Simulation summary

ZrSnS3Se (P3m1), on the lattice of TiSnS3Se
functional: r2SCAN0
calculated minimum vertical band gap: 2.780 eV